Within r2SCAN meta-GGA, the cesium zirconium telluride Cs2ZrTe3 (P21/c) is found to have an enthalpy of formation of -1.27 eV/atom.
Within r2SCAN+rVV10, GaAl2Sb3 (I-4m2) is found to have an enthalpy of formation of -0.22 eV/atom.
Zr4O5N2 (I4cm) was studied in r2SCAN meta-GGA, where its enthalpy of formation equals -3.13 eV/atom.
Li2Ga3AsTe4 (Cmc21) was studied in r2SCAN+rVV10, where its enthalpy of formation equals -0.63 eV/atom.
intermetallic Ta2CoNi4 (C2/m) was studied in DFT (PBEsol), where its enthalpy of formation equals -0.34 eV/atom.
the lithium calcium scandium oxide Li2Ca3Sc4O8 (P-3m1) was studied in r2SCAN meta-GGA, where its enthalpy of formation equals -2.92 eV/atom.
Within r2SCAN+U, ScAl2MoO6 (P-3m1) is found to have an enthalpy of formation of -3.15 eV/atom.
Sc2CBr (R-3m) was studied in r2SCAN meta-GGA, where its enthalpy of formation equals -1.18 eV/atom.
Within r2SCAN+D4, NbWONI4 (P1) is found to have an enthalpy of formation of -0.84 eV/atom.
Within r2SCAN meta-GGA, intermetallic Sc3Zr4Tc16Zn (P3m1) is found to have an enthalpy of formation of -0.27 eV/atom.
the zinc beryllium oxide Zn4BeO5 (P21) was studied in r2SCAN meta-GGA, where its enthalpy of formation equals -1.89 eV/atom.
Within r2SCAN+rVV10, Li3PS4 (Pmn21) is found to have an enthalpy of formation of -1.08 eV/atom.